First-principles data

## bare (010)-oriented β-Ga2O3 surface, surface Ga atom (bonded to 3 O, and to Cl of the adsorbate; 0.1 Å above the adsorbate-free surface's top heavy atom; Ga-O 1.77 to 1.91 Å, Ga-adsorbate Cl 2.31 Å; one of 2 alike) beside reacted HfCl4 (split into Cl3Hf (on Ga and O) and Cl (on Ga)), coverage 0.73 per nm²
PBEsol ΔSCF on r²SCAN+rVV10 geometries results
remark: its lab check passed, but had no case like this; the surface is metastable, as it has a lower form; other products may be lower
Ga 2p3/2 BE shift from the substrate signal: 0.14 eV

## (0001)-oriented α-Al2O3 with its surface hydroxylated to 15.3 bridging OH per nm², Ga atom (in C4H10Ga; bonded to 2 C, and to 2 O of the surface) of the adsorbed product of the step O-H* + GaEt3 → O-GaEt2* + C2H6, coverage 0.73 per nm²
HSE06 ΔSCF on r²SCAN+rVV10 geometries results
remark: not checked against measurements; the product may have lower forms
Ga 2p3/2 BE shift relative to Ga with 3 C neighbors in free GaEt3 molecules: -1.60 eV

## amorphous InGaZnO4 with 6.9 OH per nm², surface Ga atom (bonded to 4 O, and to O of the adsorbate; 2.2 Å below the adsorbate-free surface's top heavy atom) beside the adsorbed product of the step O-InCl2* + H2O → O-InCl(OH)* + HCl (earlier: InCl3 monomer binds at O-H and loses Cl as HCl), coverage 0.86 per nm²
r²SCAN ΔSCF on r²SCAN+rVV10 geometries results
remark: its lab check passed, but had no case like this; one small patch, and a learned potential made the glass; the surface is metastable, as it has a lower form; the product may have lower forms
Ga 2p3/2 BE shift from the substrate signal: 0.01 eV
initial-state contribution to the Ga 2p3/2 core-level shift relative to the substrate peak: -0.27 eV
final-state component of the Ga 2p3/2 CLS (referenced to the substrate line): 0.28 eV

## bare GaN(10-10), surface Ga atom (bonded to 3 N, and to F of the adsorbate; 0.1 Å above the adsorbate-free surface's top heavy atom) beside reacted NF3 (split into N2 (with N from the slab, on Ga) and 3 × F (on Ga)), coverage 1.01 per nm²
HSE06 ΔSCF on r²SCAN+rVV10 geometries results
remark: its lab check passed, but had no case like this; other products may be lower
Ga 2p3/2 BE shift from the substrate signal: -0.23 eV